First-principles data

1. Sc4GeAlC2 [P-6m2, no. 187], uniaxial [0001] strain of +3%: LDA calculated E_gap 0.00 eV
2. Cu2O [Pn-3m, no. 224], +3% [111] uniaxial strain, lateral dimensions fixed: PBE0 calculated E_gap 2.51 eV [experiment: unstrained Cu2O (cuprite, Pn-3m): band gap = 2.1 eV]
3. AlSn [P-6m2, no. 187], uniaxial [0001] strain of -4.5%: r²SCAN calculated E_gap 0.00 eV
4. BaCdAsF [P4/nmm, no. 129]: GW (G0W0 from PBE) calculated E_gap 1.58 eV